Simulation summary

Formula & System & Functional & Remark & Surface energy (mean of both faces, relative to the crystal and free NH3 and H2O at 0 K) [J/m2] & Energy relative to the bulk monoclinic (P21/c) phase and free NH3 and H2O at 0 K [meV per cation] & Energy of the crystal that it was cut from relative to the bulk monoclinic (P21/c) phase [meV per cation] & Energy change from the bare film (per 3 O replaced by 2 N, taking up NH3 and giving off H2O, negative if favorable) [eV] & Magnitude of the difference between its faces' vacuum levels [eV] \\
\hline
M-phase (P21/c) Hf0.5Zr0.5O2 (110) film with 8 layers of metal ions and vacuum on both sides & alternately stacked Hf and Zr planes, 1 × (3 O removed, 2 N put in their place) per side per 38 Å² cell & LDA on r2SCAN+rVV10 geometries & not checked against measurements & 3.74 & 1113.8 & 0.3 & 5.000 & 0.29 \\